DFT results

Compound & Symmetry & Functional & Remark & Formation energy [eV per atom] \\
\hline
Hf4SnS6Se4 & P3m1 & rVV10 & - & -1.30 \\
Hf4CN & I-4m2 & HSE06 hybrid DFT & doubtful: it includes the strain energy of another functional's geometry & -0.99 \\
NaGaGe & P63/mmc & r2SCAN meta-GGA & - & -0.22 \\
SrCaZn2Cl8 & I-4 & DFT (PBEsol) & - & -1.84 \\
MnFe2Co3 & P4/mmm & DFT-LDA & doubtful: it includes the strain energy of another functional's geometry & 0.09 \\
Fe2Ni3Pt & P4/mmm & rev-vdW-DF2 & doubtful: it includes the strain energy of another functional's geometry & -0.03 \\
HfMnRu2 & P4/mmm & optB86b-vdW & doubtful: it includes the strain energy of another functional's geometry & -0.32 \\
RhSb & P213 & DFT (PBEsol) & - & -0.29 \\
LaCoNiB2 & I-4m2 & DFT (PBEsol) & - & -0.46 \\
Sc4Zn3CuSn4 & Imm2 & PET-OMAD-S (machine-learned potential) & - & -0.50 \\
LiCdPTe4 & I-4 & PET-OMat-S (machine-learned potential) & - & -0.24 \\
Mn2As & P4/nmm & DFT (PBEsol) & - & -0.16 \\